DFT results

At the TASK on r2SCAN geometries level, InAs (F-43m) with Se on 6.25% of the As sites (1.1×10²¹ cm⁻³) (periodic array of neutral dopants, at the undoped r2SCAN+rVV10 lattice, no spin-orbit coupling) (remark: not checked against measurements) shows a shift of the valence band edge on doping (aligned at the host's cores) of -0.130 eV, a spectral weight kept by the valence band edge of 97 %, a share of the valence band edge on Se of 2.8 %, a shift of the conduction band edge on doping (aligned at the host's cores) of -0.154 eV, a spectral weight kept by the conduction band edge of 99 % and a share of the conduction band edge on Se of 2.5 %.
At the HSE06 ΔSCF level, a Si atom (bonded to 1 O at 1.62 Å, 1 N at 1.75 Å and 2 Si at 2.30 to 2.38 Å; 1.8 Å from the defect's centre; 0.8 Å into the Si from the interface) at an N dangling bond (backed by two Si) (charge 0; spin moment 1 μB; 0.2 Å into the Si from the interface) in a stack of nitrided SiO2 film on the Si(110) substrate (remark: atoms' shifts narrowly missed their lab check; one small model of the interface; the mean of any spin-split line; the defect has rebonded away from its first site; the frozen core made Si's shifts 12% too large in test molecules) shows a core-level Si 2p binding-energy shift (relative to the same atom without the defect) of 0.77 eV.
According to r2SCAN+rVV10, Al,Y-codoped polar orthorhombic (Pca2_1) ZrO2 with Al on 3.12% and Y on 3.12% of the cation sites and compensating vacancies on 1.56% of the O sites (no applied stress, one SQS realization with cell contents Zr30AlYO63) has a mean Bader charge of Al of 2.57 e, a mean Bader charge of Zr of 2.69 e, a mean Bader charge of Y of 2.25 e and a mean Bader charge of O of -1.36 e.
At the RPBE ΔSCF on r2SCAN+rVV10 geometries level, a Cl atom (in Cl3Ti; bonded to Ti, and to Rh of the surface; one of 2 alike) of the adsorbed product of the step TiCl4 → TiCl3* + Cl* on bare Rh(111) surface (at a coverage of 1.01/nm²) (remark: not checked against measurements; the product may have lower forms) shows a core-level Cl 2p3/2 binding-energy shift (relative to Cl bonded to Ti in gaseous TiCl4, after adding the adsorbate-free surface's work function) of -2.35 eV.
According to DFT-r2SCAN, vacancy-mediated copper diffusion in cubic HfC [Fm-3m] (at a Hf lattice site with a paired Hf vacancy, rich limits bounded by the pure elements or by spontaneously forming vacancies, no competing compounds included) (remark: this method missed its lab check; a lower path may be missing; diffusion in real samples may be far faster) has an activation energy of diffusion with equilibrium vacancies (Hf-rich) of 10.36 eV and an activation energy of diffusion with equilibrium vacancies (C-rich) of 8.92 eV.
According to B3LYP-D4/C-PCM with no outer waters, the aqueous [SbCl5(H2O)] complex (oct., spin mult. 1) has a shortest bond length from Sb to Cl of 2.379 Å, a longest bond length from Sb to Cl of 2.398 Å and a bond length from Sb to water of 2.255 Å.
According to LC-ωPBE-D3(BJ)/SMD//B3LYP-D4, the aqueous cleavage of the Si-O bond of Si((CH2)3NH2)(OH)2-OSiH3 (a cluster model of a low-k film or a silane's monolayer) by F⁻ (1 M etchant, 3 more waters treated explicitly, associative channel) (remark: this method missed its lab check; the change with temperature is unreliable) has a log10 of the Eyring rate per bond in s⁻¹ (80 °C, 1 mol/L of etchant) of -1.5.
According to HSE06 ΔSCF on r2SCAN geometries, an O atom (neighbours In at 2.06 Å (which has 5 O), In at 2.10 Å (5 O), In at 2.13 Å (6 O); 2.87 Å from the defect) at an O vacancy holding one H (charge -1; as H on metal; the missing O was bonded to 3 In and 1 Ga; nearest metals In at 1.8 Å, In at 2.4 Å, Ga at 2.6 Å, In at 3.5 Å and In at 3.6 Å) in amorphous indium gallium zinc oxide with an atomic ratio of In:Ga:Zn = 2:1:1 (remark: not checked against measurements; a learned potential made the glass; it may ionize in a larger cell; metals trap two of the electrons, and in HSE06 such forms are almost never as stable as charge +1; includes a lasting rearrangement of the glass; without the cell's charged background, about 0.2 eV higher per unit of positive charge) has a core-level O 1s binding-energy shift (relative to its element's mean in the defect-free film) of -0.50 eV.
At the CCSD(T)//ωB97X-D3(BJ) level, the splitting of a free GeCl2I molecule into neutral GeCl2 and I fragments (remark: not checked against measurements) shows a bond dissociation energy at 0 K of 0.71 eV.
At the ωB97M-V//ωB97X-D3(BJ) level, gaseous AsS⁻ (anion of: arsenic monosulfide) shows a ground-state spin multiplicity of 3.
At the binary-encounter-Bethe (BEB) theory on Hartree-Fock orbitals with an ωB97M-V threshold level, gaseous Ta(NH2)5 (name: pentaamidotantalum) (remark: not checked against measurements; Hartree-Fock's electronic state may differ from DFT's) shows a total electron-impact ionization cross section at 70 eV of 17.6 Å², a total electron-impact ionization cross section at 100 eV of 17.3 Å², a total electron-impact ionization cross section at 200 eV of 14.0 Å², a total electron-impact ionization cross section at 500 eV of 8.32 Å² and a total electron-impact ionization cross section at 1000 eV of 5.08 Å².
According to DFT-r2SCAN, O-vacancy defect near the interface of an amorphous SiO2 film on amorphous InGaZnO4 (layer: amorphous InGaZnO4, distance from interface 2: 1.2 Å, bonded atoms: 3 In) (remark: one site in one model; shallow levels aren't counted; includes a wider rearrangement of the stack; a lower structure may be missing) has a stable charge with the Fermi level at the VBM of amorphous InGaZnO4 of 2 e and a stable charge with the Fermi level at the CBM of amorphous InGaZnO4 of 0.00 e.
At the rev-vdW-DF2 on r2SCAN+rVV10 geometries level, the reaction Si-O + HBr → Si-Br + H-O of one molecule with one Si-O bond in organosilicate glass (SiCOH) with CH2 as a quarter of its bridges (modelled as Si32C16O48H32) (lowest found in a search over such bonds) (remark: barely checked against measurements; the glass is a bond-switching model; probably about 0.2 eV too low, to judge by coupled cluster on molecules; the attacked bond doesn't fully break) shows a transition-state energy (relative to the free gas and the empty glass) of 0.75 eV.
At the r2SCAN with half a core hole level, an O atom (neighbours Zn at 1.98 Å (which has 4 O), In at 2.13 Å (6 O), In at 2.19 Å (6 O), In at 2.23 Å (5 O)) in amorphous In-Ga-Zn oxide (In:Ga:Zn = 3:1:2) (defect-free, quenched sample 2, 1 eV broadening, energy scale calibrated to ZnO's measured peak) (remark: such values missed their lab check; a learned potential made the glass) shows an onset of the O K-edge absorption (where the cross-section reaches 0.25 Mb) of 531.99 eV, a centroid of the O K-edge absorption (over 528 to 548 eV) of 538.50 eV and a peak energy of the O K-edge absorption (the only peak) of 539.2 eV.
At the RPBE//r2SCAN+rVV10 level, the reaction Al* + 3 F* + 2 H2(g) → AlH2F(g) + 2 HF(g) at the added Al atom (originally bonded to 5 F) on α-AlF3(01-12) with one extra AlF3 formula unit (1.92 nm² slab cell) (remark: r2SCAN+rVV10 missed its lab check on which materials etch) shows an overall reaction energy per atom removed of 4.90 eV.
According to PBEsol + dilute-defect thermodynamics with r2SCAN vibrations, a silicon vacancy in tetragonal Mo5Si3 [I4/mcm] (8-fold site with m.2m symmetry) (remark: the same calculation in r2SCAN missed its lab check on diffusion in compounds) has a log10 of the equilibrium concentration per lattice site at 400 °C (stoichiometric crystal) of -16.8, a log10 of the equilibrium concentration per lattice site at 400 °C (0.2 at.% excess Mo) of -12.9 and a log10 of the equilibrium concentration per lattice site at 400 °C (0.2 at.% excess Si) of -20.8.
According to DFT-PBEsol, polar orthorhombic (Pca21) Hf0.5Zr0.5O2 with Sc on 6.25% of the cation sites and compensating vacancies on 1.56% of the O sites ((111) film at +3% biaxial strain, one quasi-random Hf15Zr15Sc2O63 cell, single domain, axis 1 the long one and 3 along the polarization as counted from fluorite) (remark: not checked against measurements) has an elastic constant C11 of 233 GPa, an elastic constant C22 of 343 GPa, an elastic constant C33 of 353 GPa, an elastic constant C23 of 99 GPa, an elastic constant C13 of 56 GPa and an elastic constant C12 of 74 GPa.
According to rev-vdW-DF2, layer of Mo adatoms on the Si-terminated (112) surface of tetragonal MoSi2 (slab cell with a surface area of 1.24 nm²) (remark: the surface itself rearranges; at best metastable in rev-vdW-DF2; lies above a mixture of thinner and denser layers in rev-vdW-DF2) has a work function (9.7 per nm²) of 4.31 eV and a mean Bader charge per adsorbate (9.7 per nm²) of 0.07 e.
According to LC-ωPBE, a Si dangling bond (backed by two Si and one O) near the interface of HfO2/SiO2 on Si(001) (0.6 Å into the Si from interface 1, the upper (001) face of Si against SiO2, total charge 0, reaction: Si• + H2O → Si-OH + H) (remark: one path at one site in one model; the released atom ends up bonded, not free; an end point may not be fully relaxed; the path dips below its end; not checked against measurements) has a reverse barrier of 0.84 eV.
At the r2SCAN on r2SCAN+rVV10 geometries level, a surface Hf atom (bonded to 4 O and 4 F; 2.4 Å below the adsorbate-free surface's top heavy atom; one of 3 alike) beside intact adsorbed SiMe3(NMe2) on fluorinated m-HfO2(-111) slab with 18.3 F atoms per nm² of surface (at a coverage of 0.76/nm²) (remark: the surface is metastable, as it has a lower form; a bond of the surface opens) shows a Bader charge of Hf (ground state) of 2.73 e, a Bader charge of Hf (with the core hole, counting its charge) of 2.91 e and a range of the initial-state Hf 4f7/2 shifts over the like atoms (highest less lowest) of 0.26 eV.
At the r2SCAN+rVV10//rev-vdW-DF2 level, the ligand dissociation Al(N(CH3)2)2F(ad) → Al(N(CH3)2)F(ad) + N(CH3)2(ad) on Al3Ta(110) (Al-terminated) (remark: the same calculation in rev-vdW-DF2 missed its lab check) shows an activation barrier from the adsorbed reactant of 1.07 eV and an energy of the transition state relative to the gas-phase reactant of -2.30 eV.
According to B2GP-PLYP-D3(BJ)//ωB97X-D3(BJ), the gas-phase dissociative ionization e⁻ + CuCp(CO) → CuCp⁺ + CO + 2 e⁻ (remark: not checked against measurements) has a thermochemical threshold energy at 0 K of 9.79 eV.
According to ωB97M-V//ωB97X-D3(BJ), the gas-phase dissociative electron attachment e⁻ + SiH3(iPr-amd) → SiH2(iPr-amd)⁻ (rearranged) + H (iPr-amd: N,N'-diisopropylacetamidinato) (remark: not checked against measurements) has a thermochemical threshold energy at 0 K of 2.33 eV.
According to HSE06-D3(BJ)//r2SCAN+rVV10, the etch step (*Ge)GeF3 + HF(g) → *GeH + GeF4(g) (HF breaking the last Ge-Ge back bond; once the site has reacted with 2 HF) on hydrogen-terminated germanium (111) with one Ge-H bond per top-layer atom (A_cell = 1.25 nm²) (remark: r2SCAN+rVV10 missed its lab check on barriers; a barrierless path may exist; other bonds change too) has an activation barrier (from the adsorbed state) of 2.25 eV and a transition-state energy (relative to the separated reactants) of 1.90 eV.